Simulation summary

[DFT (r2SCAN)] AsSb2Sc6Se3 (No. 12): unscreened plasma energy of the conduction electrons = 3.33 eV, lowest bare plasma energy over all polarisations = 2.91 eV, energy of the lowest plasmon mode = 17.32 eV, solar absorptance α_s (opaque) = 59 %, visible light transmittance of a 10 nm film = 45 %, hyperbolic bandwidth = 0.00 eV
[r²SCAN+rVV10] Au2Bi4Ni (No. 166): unscreened plasma energy of the conduction electrons = 6.02 eV, energy of the lowest plasmon mode = 12.97 eV, plasmonic FOM (−Re ε/Im ε) at 633 nm = 0.61, solar absorptance α_s (opaque) = 26 %, visible light transmittance of a 10 nm film = 17 %, hyperbolic bandwidth = 0.00 eV
[DFT (r2SCAN)] MgPd2Sc2 (No. 127): unscreened plasma energy of the conduction electrons = 3.93 eV, lowest bare plasma energy over all polarisations = 2.63 eV, energy of the lowest plasmon mode = 11.66 eV, plasmonic FOM (−Re ε/Im ε) at 633 nm = 0.51, solar absorptance α_s (opaque) = 37 %, visible light transmittance of a 10 nm film = 36 %
[DFT (r2SCAN)] YNi2In2 (P4/nmm): unscreened plasma energy of the conduction electrons = 4.78 eV, lowest bare plasma energy over all polarisations = 3.81 eV, energy of the lowest plasmon mode = 12.20 eV, plasmonic FOM (−Re ε/Im ε) at 633 nm = 0.60, solar absorptance α_s (opaque) = 38 %, visible light transmittance of a 10 nm film = 40 %
[DFT (r2SCAN)] Cu4HfSi2 (No. 136): unscreened plasma energy of the conduction electrons = 4.22 eV, lowest bare plasma energy over all polarisations = 4.14 eV, energy of the lowest plasmon mode = 17.64 eV, solar absorptance α_s (opaque) = 43 %, visible light transmittance of a 10 nm film = 30 %, hyperbolic bandwidth = 0.00 eV
[DFT (r2SCAN)] Au2La2Pt (No. 12): unscreened plasma energy of the conduction electrons = 3.12 eV, lowest bare plasma energy over all polarisations = 2.62 eV, energy of the lowest plasmon mode = 11.73 eV, plasmonic FOM (−Re ε/Im ε) at 633 nm = 0.18, solar absorptance α_s (opaque) = 45 %, visible light transmittance of a 10 nm film = 40 %
[r²SCAN+rVV10] LaPtSb (P3m1): unscreened plasma energy of the conduction electrons = 2.66 eV, lowest bare plasma energy over all polarisations = 2.35 eV, energy of the lowest plasmon mode = 12.74 eV, solar absorptance α_s (opaque) = 55 %, visible light transmittance of a 10 nm film = 32 %, hyperbolic bandwidth = 0.00 eV
[DFT (r2SCAN)] Fe4Si4YZr (No. 123): unscreened plasma energy of the conduction electrons = 3.58 eV, lowest bare plasma energy over all polarisations = 3.52 eV, energy of the lowest plasmon mode = 17.95 eV, plasmonic FOM (−Re ε/Im ε) at 633 nm = 0.00, solar absorptance α_s (opaque) = 46 %, visible light transmittance of a 10 nm film = 30 %
[DFT (r2SCAN)] Hf2Ru3Sc (No. 164): unscreened plasma energy of the conduction electrons = 5.39 eV, energy of the lowest plasmon mode = 12.21 eV, solar absorptance α_s (opaque) = 47 %, visible light transmittance of a 10 nm film = 25 %, hyperbolic bandwidth = 0.00 eV, mean interband ε″ (800–2500 nm) = 11
[DFT (r2SCAN)] Lu5Pb3 (P63/mcm): unscreened plasma energy of the conduction electrons = 1.87 eV, lowest bare plasma energy over all polarisations = 1.76 eV, energy of the lowest plasmon mode = 13.21 eV, solar absorptance α_s (opaque) = 50 %, visible light transmittance of a 10 nm film = 19 %, hyperbolic bandwidth = 0.00 eV
[DFT (r2SCAN)] Pt3SiSr4 (No. 25): unscreened plasma energy of the conduction electrons = 3.01 eV, lowest bare plasma energy over all polarisations = 1.33 eV, energy of the lowest plasmon mode = 7.43 eV, solar absorptance α_s (opaque) = 54 %, visible light transmittance of a 10 nm film = 39 %, hyperbolic bandwidth = 0.13 eV
[DFT (r2SCAN)] Sc3RuPd2Ge3 (Amm2): unscreened plasma energy of the conduction electrons = 3.58 eV, lowest bare plasma energy over all polarisations = 1.83 eV, energy of the lowest plasmon mode = 16.56 eV, solar absorptance α_s (opaque) = 47 %, visible light transmittance of a 10 nm film = 27 %, hyperbolic bandwidth = 0.00 eV
[DFT (r2SCAN)] Au2Mg (No. 12): unscreened plasma energy of the conduction electrons = 7.67 eV, lowest bare plasma energy over all polarisations = 7.17 eV, plasmonic FOM (−Re ε/Im ε) at 633 nm = 1.2, solar absorptance α_s (opaque) = 20 %, visible light transmittance of a 10 nm film = 29 %, hyperbolic bandwidth = 0.00 eV
[r²SCAN+rVV10] Co3RhTe8 (No. 12): unscreened plasma energy of the conduction electrons = 4.10 eV, lowest bare plasma energy over all polarisations = 3.09 eV, energy of the lowest plasmon mode = 18.96 eV, solar absorptance α_s (opaque) = 44 %, visible light transmittance of a 10 nm film = 22 %, hyperbolic bandwidth = 0.00 eV
[DFT (r2SCAN)] Au2In5Y4 (No. 10): unscreened plasma energy of the conduction electrons = 4.10 eV, lowest bare plasma energy over all polarisations = 3.21 eV, energy of the lowest plasmon mode = 12.65 eV, plasmonic FOM (−Re ε/Im ε) at 633 nm = 0.11, solar absorptance α_s (opaque) = 39 %, visible light transmittance of a 10 nm film = 27 %
[DFT (r2SCAN)] Ni2SiZn3 (No. 227): unscreened plasma energy of the conduction electrons = 4.94 eV, energy of the lowest plasmon mode = 16.86 eV, solar absorptance α_s (opaque) = 40 %, visible light transmittance of a 10 nm film = 17 %, mean interband ε″ (800–2500 nm) = 19
[DFT (r2SCAN)] Bi2PSc4Se (No. 10): unscreened plasma energy of the conduction electrons = 3.30 eV, lowest bare plasma energy over all polarisations = 2.74 eV, energy of the lowest plasmon mode = 16.40 eV, solar absorptance α_s (opaque) = 57 %, visible light transmittance of a 10 nm film = 31 %, hyperbolic bandwidth = 0.00 eV
[DFT (r2SCAN)] GaMgZn (No. 187): unscreened plasma energy of the conduction electrons = 8.32 eV, lowest bare plasma energy over all polarisations = 6.92 eV, energy of the lowest plasmon mode = 2.68 eV, optical transparency window width ΔE above the plasmon = 0.00 eV, solar absorptance α_s (opaque) = 24 %, visible light transmittance of a 10 nm film = 8 %
[DFT (r2SCAN)] Al5Ni4Rh (No. 123): unscreened plasma energy of the conduction electrons = 5.86 eV, lowest bare plasma energy over all polarisations = 5.48 eV, energy of the lowest plasmon mode = 18.57 eV, plasmonic FOM (−Re ε/Im ε) at 633 nm = 0.20, solar absorptance α_s (opaque) = 39 %, visible light transmittance of a 10 nm film = 44 %
[DFT (r2SCAN)] Au2Ba4Pd (No. 12): unscreened plasma energy of the conduction electrons = 2.31 eV, lowest bare plasma energy over all polarisations = 2.08 eV, energy of the lowest plasmon mode = 7.00 eV, plasmonic FOM (−Re ε/Im ε) at 633 nm = 0.52, solar absorptance α_s (opaque) = 50 %, visible light transmittance of a 10 nm film = 55 %
[DFT (r2SCAN)] Zr2Pt2Zn3 (C2/m): unscreened plasma energy of the conduction electrons = 4.32 eV, lowest bare plasma energy over all polarisations = 3.70 eV, energy of the lowest plasmon mode = 13.96 eV, plasmonic FOM (−Re ε/Im ε) at 633 nm = 0.16, solar absorptance α_s (opaque) = 43 %, visible light transmittance of a 10 nm film = 27 %
[r²SCAN+rVV10] Ta2IrS6 (C2/m): unscreened plasma energy of the conduction electrons = 2.44 eV, lowest bare plasma energy over all polarisations = 0.32 eV, energy of the lowest plasmon mode = 22.43 eV, solar absorptance α_s (opaque) = 65 %, visible light transmittance of a 10 nm film = 47 %, hyperbolic bandwidth = 0.75 eV
[DFT (r2SCAN)] Ba2InPd3 (No. 166): unscreened plasma energy of the conduction electrons = 3.43 eV, lowest bare plasma energy over all polarisations = 3.29 eV, energy of the lowest plasmon mode = 7.63 eV, solar absorptance α_s (opaque) = 45 %, visible light transmittance of a 10 nm film = 32 %, hyperbolic bandwidth = 0.00 eV
[DFT (r2SCAN)] Ni2Ru2Rh (C2/m): unscreened plasma energy of the conduction electrons = 4.81 eV, lowest bare plasma energy over all polarisations = 3.97 eV, energy of the lowest plasmon mode = 9.44 eV, plasmonic FOM (−Re ε/Im ε) at 633 nm = 0.73, solar absorptance α_s (opaque) = 22 %, visible light transmittance of a 10 nm film = 8 %
[DFT (r2SCAN)] Ca2Pt3As (R-3m): unscreened plasma energy of the conduction electrons = 5.35 eV, lowest bare plasma energy over all polarisations = 4.25 eV, energy of the lowest plasmon mode = 12.18 eV, plasmonic FOM (−Re ε/Im ε) at 633 nm = 0.59, solar absorptance α_s (opaque) = 32 %, visible light transmittance of a 10 nm film = 33 %
[DFT (r2SCAN)] As3Ru2 (No. 12): unscreened plasma energy of the conduction electrons = 2.85 eV, lowest bare plasma energy over all polarisations = 2.06 eV, energy of the lowest plasmon mode = 21.96 eV, solar absorptance α_s (opaque) = 52 %, visible light transmittance of a 10 nm film = 24 %, hyperbolic bandwidth = 0.00 eV
[DFT (r2SCAN)] Mg2Rh5GaP2 (P4/mbm): unscreened plasma energy of the conduction electrons = 3.94 eV, lowest bare plasma energy over all polarisations = 2.36 eV, energy of the lowest plasmon mode = 19.89 eV, plasmonic FOM (−Re ε/Im ε) at 633 nm = 0.03, solar absorptance α_s (opaque) = 44 %, visible light transmittance of a 10 nm film = 31 %
[DFT (r2SCAN)] Cu4IrSc5 (No. 123): unscreened plasma energy of the conduction electrons = 4.72 eV, lowest bare plasma energy over all polarisations = 4.30 eV, energy of the lowest plasmon mode = 13.03 eV, plasmonic FOM (−Re ε/Im ε) at 633 nm = 0.37, solar absorptance α_s (opaque) = 42 %, visible light transmittance of a 10 nm film = 49 %
[DFT (r2SCAN)] Pd2ScZn (No. 139): unscreened plasma energy of the conduction electrons = 4.93 eV, lowest bare plasma energy over all polarisations = 3.59 eV, energy of the lowest plasmon mode = 12.17 eV, plasmonic FOM (−Re ε/Im ε) at 633 nm = 0.10, solar absorptance α_s (opaque) = 42 %, visible light transmittance of a 10 nm film = 30 %
[DFT (r2SCAN)] Cu3La3Zn (No. 63): unscreened plasma energy of the conduction electrons = 2.63 eV, lowest bare plasma energy over all polarisations = 2.54 eV, energy of the lowest plasmon mode = 11.58 eV, plasmonic FOM (−Re ε/Im ε) at 633 nm = 0.67, solar absorptance α_s (opaque) = 32 %, visible light transmittance of a 10 nm film = 28 %
[DFT (r2SCAN)] As2CrSc (No. 166): unscreened plasma energy of the conduction electrons = 2.81 eV, energy of the lowest plasmon mode = 18.33 eV, solar absorptance α_s (opaque) = 55 %, visible light transmittance of a 10 nm film = 27 %, hyperbolic bandwidth = 0.00 eV, mean interband ε″ (800–2500 nm) = 17
[DFT (r2SCAN)] GeHfNi2 (No. 194): unscreened plasma energy of the conduction electrons = 3.86 eV, lowest bare plasma energy over all polarisations = 2.30 eV, energy of the lowest plasmon mode = 15.63 eV, solar absorptance α_s (opaque) = 50 %, visible light transmittance of a 10 nm film = 29 %, hyperbolic bandwidth = 0.11 eV